Calculated properties

* Ir (space group Fm-3m), Ga on Ir's site at the 1/2⟨110⟩ 60° dislocation, Burgers vector 1/2⟨110⟩, line along ⟨110⟩, glide plane (111), one defect per 8.1 Å of line: GGA-PBEsol (remark: the same calculation in r2SCAN missed its lab check in other metals) binding energy to the dislocation (positive = attractive) 0.59 eV
* vacancy left by removing one Al atom from the Al/Ni-terminated (211) surface of CsCl-type NiAl, unreconstructed surface: r²SCAN (remark: this method missed its lab check on pure metals' adatoms; a lower path may exist) diffusion barrier E_m perpendicular to [01-1] 1.86 eV, Q_⊥ (E_f + E_m) for diffusion perpendicular to [01-1], stoichiometric crystal at 300 °C 2.53 eV